DFT results

CoSi2 (space group Fm-3m), interstitial Cu by r2SCAN (remark: not checked against measurements) -> formation energy relative to the most stable Cu site in the extreme Co-rich limit, where a native defect has zero formation energy 0.45 eV, formation energy relative to the most stable Cu site in the extreme Si-rich limit, where a native defect has zero formation energy 1.39 eV, ΔE_f relative to the most stable Cu site (midpoint chemical potentials) 0.92 eV